Compound & Space group & System & Theory & Remark & Result \\
\hline
triclinic Cu$_2$ZnSnSeS$_3$ & P1 & Mn atom occupying a Sn lattice site, Δμ at the growth limit of lowest defect ΔH$_f$ & r2SCAN with HSE06 band edges & further charges may be stable & energy of formation for net charge 0 with the electron chemical potential at the VBM 0.69 eV; energy of formation for net charge -1 with the electron chemical potential at the VBM 1.39 eV \\
M-niobia & - & O-site vacancy, 16l Wyckoff site, x = 0.07, y = 0.21, z = 0, chemical potential limit most favouring the defect & r2SCAN with HSE06 band edges & further charges may be stable; By its imaginary polar vibration the perfect crystal would distort at 0 K, and these numbers are for the undistorted form & energy of formation for net charge +1 with the electron chemical potential at the VBM -1.03 eV \\
tetragonal KNaSmTaO$_5$ & P4/nmm & Na-on-K antisite defect, Δμ at the growth limit of lowest defect ΔH$_f$ & r2SCAN with HSE06 band edges & - & energy of formation for net charge +1 with the electron chemical potential at the VBM -0.41 eV; energy of formation for net charge 0 with the electron chemical potential at the VBM 0.59 eV \\
monoclinic Hg$_2$(AsO$_4$)F & C2/c & Gd atom occupying a Hg lattice site, at (0.05, 0.25, 0.49), Wyckoff 8f, μ$_i$ from equilibrium with the crystal's decomposition phases & r2SCAN with HSE06 band edges & further charges may be stable & energy of formation for net charge +1 with the electron chemical potential at the VBM -0.60 eV; energy of formation for net charge 0 with the electron chemical potential at the VBM 1.58 eV \\
orthorhombic La$_3$AlO$_6$ (lanthanum aluminum oxide) & Cmc2$_1$ & Fe atom occupying an Al lattice site, Δμ at the growth limit of lowest defect ΔH$_f$ & r2SCAN with HSE06 band edges & further charges may be stable; Its formation energy is below zero at every Fermi level, so either the crystal takes up this defect in bulk, or a competing phase that would limit it isn't listed & energy of formation for net charge +3 with the electron chemical potential at the VBM -3.48 eV; energy of formation for net charge +2 with the electron chemical potential at the VBM -2.90 eV; energy of formation for net charge +1 with the electron chemical potential at the VBM -1.69 eV; energy of formation for net charge 0 with the electron chemical potential at the VBM -0.19 eV \\
α-calcium pentafluoroaluminate & - & Ti atom occupying an Al lattice site, Δμ at the growth limit of lowest defect ΔH$_f$ & r2SCAN with HSE06 band edges & - & energy of formation for net charge +1 with the electron chemical potential at the VBM -4.86 eV; energy of formation for net charge 0 with the electron chemical potential at the VBM 0.12 eV; energy of formation for net charge -1 with the electron chemical potential at the VBM 8.42 eV \\
ZrO2 & Pca21 & Cu on Zr's site, in the growth that favours it most & r2SCAN with HSE06 band edges & further charges may be stable & energy of formation for net charge +3 with the electron chemical potential at the VBM 0.35 eV \\
orthorhombic barium indium oxide & Ima2 & Ba-on-In antisite defect, 4b lattice site, (x, y, z) = (0.25, 0.56, 0.03), growth limit where this defect forms most easily & r2SCAN with HSE06 band edges & further charges may be stable & energy of formation for net charge 0 with the electron chemical potential at the VBM 1.51 eV; energy of formation for net charge -1 with the electron chemical potential at the VBM 2.43 eV \\
monoclinic BaHf(PO$_4$)$_2$ & C2/m & Ba interstitial, Δμ at the growth limit of lowest defect ΔH$_f$ & r2SCAN with HSE06 band edges & further charges may be stable & energy of formation for net charge +1 with the electron chemical potential at the VBM -0.64 eV \\
alpha-Bi2O3 & P21/c & interstitial Bi, in the growth that favours it most & r2SCAN with HSE06 band edges & - & energy of formation for net charge +2 with the electron chemical potential at the VBM 0.39 eV \\
triclinic Nb$_2$MoO$_8$ (niobium molybdenum oxide) & P1 & Cl atom occupying an O lattice site, 1a site (1.0, 0.55, 0.0), most favorable growth conditions for the defect & r2SCAN with HSE06 band edges & further charges may be stable & energy of formation for net charge +1 with the electron chemical potential at the VBM -0.99 eV \\
monoclinic Hf$_3$O$_3$N$_2$ & Cm & N-on-O antisite defect, 2a site (0.11, 0, 0.18), most favorable growth conditions for the defect & r2SCAN with HSE06 band edges & further charges may be stable & energy of formation for net charge 0 with the electron chemical potential at the VBM 1.79 eV; energy of formation for net charge -1 with the electron chemical potential at the VBM 2.27 eV \\
tetragonal ordered Ga$_{0.5}$Al$_{0.5}$Sb & P-4m2 & Sb-on-Al antisite defect, Δμ at the growth limit of lowest defect ΔH$_f$ & r2SCAN+rVV10 with HSE06 band edges & further charges may be stable & energy of formation for net charge +2 with the electron chemical potential at the VBM 0.47 eV; energy of formation for net charge +1 with the electron chemical potential at the VBM 0.85 eV; energy of formation for net charge 0 with the electron chemical potential at the VBM 1.78 eV; energy of formation for net charge -2 with the electron chemical potential at the VBM 4.39 eV \\
MgSn2O3 & Pnma & Sn on Mg's site, in the growth that favours it most & r2SCAN with HSE06 band edges & - & energy of formation for net charge +2 with the electron chemical potential at the VBM 0.07 eV \\
tetragonal Ba$_4$Sn$_3$O$_{10}$ (barium tin oxide) & I4/mmm & Ba-on-Sn antisite defect, 2a site (0, 0, 0), most favorable growth conditions for the defect & r2SCAN with HSE06 band edges & - & energy of formation for net charge -1 with the electron chemical potential at the VBM 6.56 eV; energy of formation for net charge -2 with the electron chemical potential at the VBM 8.03 eV \\
zinc(II) oxide & - & Cl atom occupying an O lattice site, Δμ at the growth limit of lowest defect ΔH$_f$ & r2SCAN with HSE06 band edges & further charges may be stable & energy of formation for net charge 0 with the electron chemical potential at the VBM 0.73 eV \\
tetragonal indium sulphide & I4$_1$/amd & Fe atom occupying an In lattice site, Wyckoff position 16h (0, 0.02, 0.67), at the chemical potential limit most favourable to the defect & r2SCAN with HSE06 band edges & - & energy of formation for net charge -1 with the electron chemical potential at the VBM 2.21 eV \\
RbHfF5 & Cmce & Sc on Hf's site, in the growth that favours it most & r2SCAN with HSE06 band edges & - & energy of formation for net charge 0 with the electron chemical potential at the VBM 1.85 eV; energy of formation for net charge -1 with the electron chemical potential at the VBM 3.64 eV \\
pyroxene CaZnGe$_2$O$_6$ & - & Sb atom occupying a Ge lattice site, Δμ at the growth limit of lowest defect ΔH$_f$ & r2SCAN with HSE06 band edges & further charges may be stable & energy of formation for net charge +1 with the electron chemical potential at the VBM -1.29 eV; energy of formation for net charge 0 with the electron chemical potential at the VBM 2.20 eV; energy of formation for net charge -1 with the electron chemical potential at the VBM 5.64 eV \\
CdGeN2 & I-42d & Sb on Ge's site, in equilibrium with the phases into which the crystal would decompose & r2SCAN with HSE06 band edges & further charges may be stable & energy of formation for net charge +1 with the electron chemical potential at the VBM -0.10 eV \\
rhombohedral Y$_4$Ti$_3$GeO$_{14}$ & R-3m & Sb atom occupying a Ge lattice site, Δμ at the growth limit of lowest defect ΔH$_f$ & r2SCAN with HSE06 band edges & - & energy of formation for net charge +1 with the electron chemical potential at the VBM -3.19 eV; energy of formation for net charge -1 with the electron chemical potential at the VBM 5.11 eV \\
rhombohedral BZO & R-3c & Ba-on-Zr antisite defect, Δμ at the growth limit of lowest defect ΔH$_f$ & r2SCAN with HSE06 band edges & - & energy of formation for net charge +1 with the electron chemical potential at the VBM 4.43 eV; energy of formation for net charge 0 with the electron chemical potential at the VBM 4.39 eV; energy of formation for net charge -2 with the electron chemical potential at the VBM 7.25 eV \\
monoclinic Li$_5$ReO$_6$ (lithium rhenium oxide) & C2/m & vanadium atom occupying a Li lattice site, 4g site at (0, 0.32, 0), under growth conditions most favorable to the defect & r2SCAN with HSE06 band edges & further charges may be stable & energy of formation for net charge +2 with the electron chemical potential at the VBM -5.00 eV; energy of formation for net charge +1 with the electron chemical potential at the VBM -2.06 eV; energy of formation for net charge 0 with the electron chemical potential at the VBM 1.48 eV \\
witherite (BaCO3) & Pnma & La on Ba's site, in the growth that favours it most & r2SCAN with HSE06 band edges & further charges may be stable & energy of formation for net charge +1 with the electron chemical potential at the VBM -2.93 eV \\
Ca2Al2Hf2O9 & Pbcn & Hf on Al's site, in the growth that favours it most & r2SCAN with HSE06 band edges & - & energy of formation for net charge +1 with the electron chemical potential at the VBM -3.14 eV; energy of formation for net charge 0 with the electron chemical potential at the VBM 2.57 eV; energy of formation for net charge -1 with the electron chemical potential at the VBM 8.41 eV; energy of formation for net charge -2 with the electron chemical potential at the VBM 14.40 eV; energy of formation for net charge -3 with the electron chemical potential at the VBM 20.91 eV \\
cubic yttrium(III) oxide & - & C atom occupying an Y lattice site, Wyckoff 24d, x = 0.28, y = 0, z = 0.25, optimal growth conditions for forming this defect & r2SCAN with HSE06 band edges & - & energy of formation for net charge +1 with the electron chemical potential at the VBM 0.60 eV; energy of formation for net charge 0 with the electron chemical potential at the VBM 4.96 eV; energy of formation for net charge -1 with the electron chemical potential at the VBM 7.81 eV; energy of formation for net charge -2 with the electron chemical potential at the VBM 12.90 eV; energy of formation for net charge -3 with the electron chemical potential at the VBM 18.04 eV \\
alpha-PbO2-type germanium oxide & Pbcn & Cl atom occupying an O lattice site, Δμ at the growth limit of lowest defect ΔH$_f$ & r2SCAN with HSE06 band edges & further charges may be stable & energy of formation for net charge +1 with the electron chemical potential at the VBM 0.64 eV \\
tetragonal ordered BeTe$_{0.5}$Se$_{0.5}$ & I-42d & Te interstitial, Δμ at the growth limit of lowest defect ΔH$_f$ & r2SCAN with HSE06 band edges & - & energy of formation for net charge 0 with the electron chemical potential at the VBM 4.06 eV; energy of formation for net charge -2 with the electron chemical potential at the VBM 9.46 eV \\
orthorhombic BaSi$_6$ON$_8$ & Imm2 & F atom occupying an O lattice site, Δμ at the growth limit of lowest defect ΔH$_f$ & r2SCAN with HSE06 band edges & further charges may be stable & energy of formation for net charge +1 with the electron chemical potential at the VBM -0.62 eV \\
pseudowollastonite-type barium metagermanate & - & Co atom occupying a Ge lattice site, 8f (0.12, 0.46, 0.25), growth conditions giving the lowest defect formation energy & r2SCAN with HSE06 band edges & - & energy of formation for net charge +1 with the electron chemical potential at the VBM -0.29 eV; energy of formation for net charge 0 with the electron chemical potential at the VBM 0.97 eV \\
baddeleyite-type hafnium dioxide & - & Si atom occupying a Hf lattice site, Δμ at the growth limit of lowest defect ΔH$_f$ & r2SCAN with HSE06 band edges & further charges may be stable & energy of formation for net charge +4 with the electron chemical potential at the VBM -0.02 eV; energy of formation for net charge +3 with the electron chemical potential at the VBM 0.46 eV; energy of formation for net charge +2 with the electron chemical potential at the VBM 0.91 eV; energy of formation for net charge +1 with the electron chemical potential at the VBM 1.84 eV; energy of formation for net charge 0 with the electron chemical potential at the VBM 2.82 eV; energy of formation for net charge -1 with the electron chemical potential at the VBM 7.35 eV \\
TbTaO4 & C2/c & Ti on Ta's site, in the growth that favours it most & r2SCAN with HSE06 band edges & - & energy of formation for net charge +2 with the electron chemical potential at the VBM 0.13 eV \\